[r²SCAN] Nb5Ga2Sb (space group I4/mcm), (114) surface: surface energy γ = 2.18 J/m²
[r²SCAN+rVV10] In2 O6 Sn1 Zn1 (101̄7) (space group R3, no. 146) (remark: may be polar): surface energy γ = 1.56 J/m²
[r²SCAN] Y17Bi6InO36 (space group P1), (001) surface (remark: may be polar): surface energy γ = 1.09 J/m²
[r²SCAN+rVV10] Ge1 Na3 Te3 (111̄) (space group C2/c, no. 15) (remark: perhaps lowered by a distortion): surface energy γ = 0.29 J/m²
[r²SCAN] Ba3 O9 Ru2 Sr1 (111̄) (space group C2/c, no. 15) (remark: may be polar): surface energy γ = 0.97 J/m²
[r²SCAN] C2 Hf4 N1 (001) (space group C2/m, no. 12): surface energy γ = 2.09 J/m²
[r²SCAN] Hf4 Ni1 Rh1 (210) (space group F4̄3m, no. 216), spin polarisation off: surface energy γ = 2.17 J/m²
[r²SCAN] delafossite AgInO₂ (011̄5): surface energy γ = 1.01 J/m²
[r²SCAN] Ba7 N24 Sr1 W8 (100) (space group P1, no. 1) (remark: may be polar): surface energy γ = 0.77 J/m²
[r²SCAN+rVV10] 1T-HfS2 (space group P-3m1), (0001) surface: surface energy γ = 0.16 J/m²
[r²SCAN] Ce1 Na1 Se2 (101̄7) (space group R3̄m, no. 166): surface energy γ = 0.44 J/m²
[r²SCAN+rVV10] Ag1 Al1 Sn1 Te4 (100) (space group I4̄, no. 82): surface energy γ = 0.47 J/m²
[r²SCAN+rVV10] Sc10Ge3Sb3 (space group P-62m), (10-12) surface: surface energy γ = 1.32 J/m²
[r²SCAN] La3Zn2Ga9 (space group Immm), (011) surface: surface energy γ = 0.94 J/m²
[r²SCAN] Ho2 Pb1 Te4 (111) (space group P2/m, no. 10): surface energy γ = 0.30 J/m²
[r²SCAN] Hf2TaC3 (space group P-3m1), (10-12) surface: surface energy γ = 1.75 J/m²
[r²SCAN+rVV10] alpha-Sn (111) (space group Fd3̄m, no. 227): surface energy γ = 0.92 J/m²; vs measured: Sn (I41/amd): mean surface energy = 0.68 J/m² (polycrystal)
[r²SCAN] Cu7 Ge1 (0001) (space group P6̄m2, no. 187): surface energy γ = 1.32 J/m²
[RPBE] Cu7 Li1 Ni4 (101) (space group P1̄, no. 2), spin polarisation off: surface energy γ = 1.27 J/m²
[r²SCAN+rVV10] In1 Te2 (001) (space group Cmcm, no. 63): surface energy γ = 0.36 J/m²
[r²SCAN] NaBa16Cu31O32 (space group C2/m), (010) surface (remark: may be polar): surface energy γ = 0.68 J/m²
[r²SCAN+U] Ba8 Ca7 F56 Mo8 Sr1 (011) (space group P1, no. 1) (remark: perhaps lowered by a distortion): surface energy γ = 0.52 J/m²
[r²SCAN] La1 Mg2 Ni9 (101̄1) (space group R3̄m, no. 166): surface energy γ = 1.76 J/m²
[r²SCAN] La1 Ni4 Si1 (201) (space group Cmmm, no. 65), spin polarisation off: surface energy γ = 1.70 J/m²
[r²SCAN+rVV10] La3In4Ge (space group I4/mcm), (310) surface: surface energy γ = 1.06 J/m²
[r²SCAN] B2 ScZn (111) (space group Pm3̄m, no. 221): surface energy γ = 1.59 J/m²
[r²SCAN] Sr5P8 (space group C2/m), (010) surface: surface energy γ = 0.65 J/m²
[r²SCAN] Ge5 O24 Zn12 Zr1 (213̄) (space group P1, no. 1) (remark: may be polar): surface energy γ = 1.12 J/m²
[r²SCAN] Ag2 F4 Ni1 (111) (space group Pbam, no. 55): surface energy γ = 0.55 J/m²
[r²SCAN] MoRu2 (space group C2/m), (20-1) surface: surface energy γ = 2.49 J/m²
[r²SCAN] C3 Co2 Tb4 (001) (space group P2/m, no. 10): surface energy γ = 1.02 J/m²
[r²SCAN] Fe12 Rh1 (415̄0) (space group R3̄, no. 148): surface energy γ = 2.50 J/m²